B-Ta2O5, molybdenum atom occupying a tantalum lattice site
functional: r2SCAN with HSE06 band edges
remark: less sure for a partly filled d or f shell; a charge may not be stable; the host's gap is unsure
transition level ε(0/-1) measured from the VBM: 3.50 eV
transition level ε(0/-1) measured down from the CBM: 1.24 eV
transition level ε(-1/-2) measured from the VBM: 3.66 eV
transition level ε(-1/-2) measured down from the CBM: 1.08 eV

In1 N1, carbon at an interstitial site
functional: HSE06 + a hydrogenic model with r2SCAN's band mass
remark: an unsure finite-size correction; a lower state may be missing; this method missed its lab check
transition level ε(+4/+3) measured from the VBM: 0.59 eV
transition level ε(+4/+3) measured down from the CBM: 0.09 eV
transition level ε(+3/+2) measured from the VBM: 0.63 eV
transition level ε(+3/+2) measured down from the CBM: 0.05 eV
transition level ε(+2/+1) measured from the VBM: 0.66 eV
transition level ε(+2/+1) measured down from the CBM: 0.02 eV

rutile TiO2 (P42/mnm), interstitial Cr
functional: r2SCAN with HSE06 band edges
remark: a lower state may be missing; less sure for a partly filled d or f shell; the host's gap is unsure
transition level ε(+4/+3) measured from the VBM: 1.28 eV
transition level ε(+4/+3) measured down from the CBM: 2.10 eV
transition level ε(+3/+2) measured from the VBM: 2.82 eV
transition level ε(+3/+2) measured down from the CBM: 0.56 eV

alpha-Al2O3 (R-3c), interstitial H next to interstitial O, in its lowest form at each charge
functional: HSE06
remark: not checked against measurements
transition level ε(+1/-1) measured from the VBM: 3.54 eV
d(ET − EV)/dp, +1/-1 level: 5 meV/GPa
d[EC − ε(+1/-1)]/dP: 46 meV/GPa